MgCdAs₂O₇ in C2, #5 by HSE06@PBE → calculated Eg 4.1 eV